Compound  Symmetry  Theory  DOS near E_F (about ±0.4 eV) [states/eV per atom]
Sr3Hg2Mg2P4  No. 164  r2SCAN  0.328